{"compound": "Rh2Si", "space_group": "Pnma", "system": "Si on Rh's site paired with one Rh vacancy", "method": "DFT (PBEsol)", "remark": "the same calculation in r2SCAN missed its lab check on diffusion in compounds", "activation energy for migration along [100] [eV]": 1.33, "activation energy for diffusion along a (formation + migration), stoichiometric crystal at 300 °C [eV]": 5.25, "activation energy for a-axis migration, measured from the lowest-lying metastable configuration on the path [eV]": 1.33, "Em along b [eV]": 1.04, "activation energy for diffusion along b (formation + migration), stoichiometric crystal at 300 °C [eV]": 4.96, "activation energy for b-axis migration, measured from the lowest-lying metastable configuration on the path [eV]": 1.04}
{"compound": "cubic Y2O3", "system": "W_i center", "method": "r2SCAN with HSE06 band edges", "remark": "a lower state may be missing; spin-orbit coupling matters here, and is left out; less sure for a partly filled d or f shell; an unsure finite-size correction; the host's gap may be too narrow", "(6+/5+) charge transition level above the VBM [eV]": 1.50, "(6+/5+) charge transition level below the CBM [eV]": 4.15}
{"compound": "wurtzite ZnO", "system": "Mn_Zn center, charge +2, spin 3/2, about Cs symmetry, nucleus: Zn with 4 O at 1.94 to 2.13 Å, 3.28 Å from the atom with the most spin, mean of 3 alike", "method": "r2SCAN on HSE06 geometries", "CQ(⁶⁷Zn) [MHz]": 26.1, "integrated spin magnetization in the atom's Voronoi volume [electrons]": 0.004}
{"compound": "neutral O atom interacting with a neutral Cs atom in vacuum", "system": "lowest electronic state found, head-on collision, vs. center-of-mass energy", "method": "scalar-relativistic ωB97M-V", "remark": "not checked against measurements", "internuclear separation at closest approach for E = 1000 eV [Å]": 0.4769, "internuclear separation at closest approach for E = 3000 eV [Å]": 0.3107}